Simulation summary

When RuBC in P6̄m2 is calculated with PBEsol, the D(E) averaged from about 0.2 eV below to about 0.2 eV above EF is 0.827 states/eV per atom, the ⟨vF⟩ is 3.765 10⁵ m/s, the spin polarisation in the vicinity of the Fermi level is -3.04 % and the maximum local spin moment is 0.668 Bohr magnetons.

When Ga2NP in P3m1 (-1.2% biaxial strain in the (0001) plane) is calculated with PBEsol, the unit-cell parameter a is 3.461 Å, the unit cell dimension c is 5.874 Å, the mass per unit volume is 5.027 g/cc, the mean NN distance is 2.055 Å, the d_min(P–first shell) is 2.242 Å and the maximum first-shell P–neighbour separation r_max is 2.353 Å.

When GeSiCSn in Pmm2 is calculated with PBEsol, the atomic volume is 17.8 Å³/atom.

We ran CHGNet 0.3.0 (machine-learned potential) on alpha-GeTe in R3m (+1.6% biaxial strain in the (11-20) plane) (remark: doubtful) and found that its lowest Γ-point phonon frequency excluding acoustic modes (imaginary reported as negative) is 45.99 cm^-1.

We ran SevenNet-l3i5 (machine-learned potential) on AuPb₄ in Ccce (input structure: Ccce (No. 68)) and found that its formation energy is -0.06 eV/atom.

When TaSiC2 in P3m1 is calculated with SevenNet-l3i5 (machine-learned potential), the compression modulus is 203 GPa.

When CuCrTiS₄ in Ima2 is calculated with PBEsol, the atomic volume is 16.9 Å³/atom.

We ran PBEsol on InTl₂GaSe₄ in P2/m ((001) in-plane biaxial strain of +1.5%) and found that its maximum first-shell In–neighbour separation r_max is 2.778 Å and its (001) out-of-plane strain is -1.129 %.